DFT results

Q: What does r2SCAN give for the (001) Cd2 In1 Mg5 Se8 Tl1 surface in P2/m, no. 10?
A: The valence band maximum below the vacuum level is 3.61 eV.